Calculated properties

In2Ge2Te (I41/amd)
functional: r2SCAN+rVV10
calculated density: 5.48 g cm⁻³
E_hull (compound itself excluded from the hull): 74 meV per atom
E_coh per atom: 3.29 eV per atom
DOS(EF): 0.17 per eV per atom

PSi11Sn24 (#147), non-spin-polarized
functional: r²SCAN
calculated density: 4.96 g cm⁻³
E_coh per atom: 3.65 eV per atom
DOS(EF): 0.054 per eV per atom

Ba6Si2OS (P21/c)
functional: r2SCAN+rVV10
calculated density: 4.48 g cm⁻³
E_coh per atom: 4.19 eV per atom

ClORh (#216)
functional: r²SCAN
calculated density: 4.97 g cm⁻³
E_coh per atom: 3.98 eV per atom

AuCs2Sn (#121)
functional: r²SCAN
calculated density: 4.62 g cm⁻³
E_hull (compound itself excluded from the hull): 53 meV per atom
E_coh per atom: 2.34 eV per atom

NiW2O7 (C2/m)
functional: r2SCAN+U+rVV10
calculated density: 6.03 g cm⁻³
E_hull (compound itself excluded from the hull): 284 meV per atom

Mo7O24Sr9 (#148)
functional: r²SCAN
calculated density: 5.84 g cm⁻³
E_hull (compound itself excluded from the hull): 37 meV per atom
E_coh per atom: 5.75 eV per atom
DOS(EF): 0.11 per eV per atom

C2Zr7 (#194)
functional: r²SCAN
calculated density: 6.27 g cm⁻³
E_hull (compound itself excluded from the hull): 29 meV per atom
E_coh per atom: 6.58 eV per atom
DOS(EF): 0.57 per eV per atom